Simulation summary

| compound | symmetry | system | functional | remark | result |
|---|---|---|---|---|---|
| monoclinic zirconium vanadium chromium germanide (Zr$_{4}$V$_{3}$CrGe$_{4}$) | C2/m | - | SevenNet-0 (machine-learned potential) | doubtful: the cell and its end members may not have kept one structure | ZrVGe–ZrCrGe mixing energy (I4/mmm endmembers as reference) -7.322 meV atom⁻¹ |
| monoclinic Ni$_{2}$GeO$_{6}$ | C2/m | using the Pd$_{2}$GeO$_{6}$ cell parameters | rVV10 | without LO-TO splitting | highest optical phonon frequency at Γ 535 cm⁻¹ |
| In7P2As2Sb3 | R3m | +2.4% uniaxial strain along [0001], other dimensions held | r2SCAN meta-GGA | without LO-TO splitting | highest optical phonon frequency at Γ 295 cm⁻¹ |
| trigonal intermetallic Pd$_{2}$Cd$_{3}$ | P$\bar{3}$m1 | - | SG4 | - | computed energy band gap 0.00 eV |